LAK on r2SCAN geometries gives an O atom (bonded to 1 In and 3 Zn; 2.54 Å from the defect) at interstitial H (charge -1; as a hydroxyl; nearest metals Zn at 2.5 Å, Zn at 2.6 Å, Zn at 2.7 Å, Zn at 2.8 Å and Zn at 2.9 Å) in amorphous In-Zn-O with In:Zn = 1:2 (remark: such values missed their lab check; a learned potential made the glass; it may ionize in a larger cell; metals trap two of the electrons, and in HSE06 such forms are almost never as stable as charge +1; includes a lasting rearrangement of the glass) a ¹⁷O quadrupolar coupling constant C_Q of -1.44 MHz.
LAK on r2SCAN geometries predicts that an O atom (bonded to 3 In and 1 Zn; 3.00 Å from the defect) at interstitial H (charge -1; as H on metal; nearest metals Ga at 1.6 Å, Ga at 1.9 Å, Zn at 3.1 Å, In at 3.1 Å and Ga at 3.4 Å) in amorphous In-Ga-Zn oxide (In:Ga:Zn = 2:1:2) (remark: such values missed their lab check; a learned potential made the glass; usually not the lowest form at this charge; includes a lasting rearrangement of the glass; the sign means little, as η is near 1) has a ¹⁷O quadrupolar coupling constant C_Q of 2.21 MHz.
PBEsol ΔSCF on HSE06 geometries gives a Si atom (bonded to 3 O at 1.61 to 1.66 Å and 1 Si at 2.50 Å; 1.2 Å from the defect's centre; 2.5 Å into the amorphous SiO2 from the Si0.5Ge0.5/SiO2 interface at the channel's upper face) at an O vacancy (charge 0; 2.3 Å into the amorphous SiO2 from the Si0.5Ge0.5/SiO2 interface at the channel's upper face) in a stack of HfO2/SiO2/Si0.5Ge0.5(001) (channel strained to Si) (remark: atoms' shifts narrowly missed their lab check; one small model of the interface; the alloy is an ordered stand-in; the frozen core made Si's shifts 12% too large in test molecules) a Si 2p binding energy shift with respect to the same atom without the defect of -0.75 eV, an initial-state term of ΔEB(Si 2p) relative to the same atom in the defect-free model of -0.12 eV and a Si 2p chemical shift due to final-state effects, relative to the same atom in the defect-free system of -0.63 eV.
PBEsol ΔSCF on HSE06 geometries gives a Si atom (bonded to 3 O at 1.62 Å and 1 N at 1.67 Å; bonded to the added N; 3.2 Å into the amorphous SiO2 from the interface) at an O vacancy with added N (charge -1; 1.7 Å into the amorphous SiO2 from the interface) in a stack of atomistic model 2 of the all-amorphous SiO2-on-InGaZnO4 stack (remark: atoms' shifts narrowly missed their lab check; one small model of the interface; the frozen core made Si's shifts 12% too large in test molecules) a Si 2p binding energy shift with respect to the same atom without the defect of -0.23 eV, an initial-state term of ΔEB(Si 2p) relative to the same atom in the defect-free model of -0.13 eV and a Si 2p chemical shift due to final-state effects, relative to the same atom in the defect-free system of -0.10 eV.